Computed values

- a CuInP2S6-type monolayer of AgLaP2S6, relaxed from a polar start, dipole pointing down: DFT-r2SCAN (remark: the same calculation in r2SCAN+rVV10 missed its lab check) signed offset of the mobile cation above the layer's midplane 0.965 Å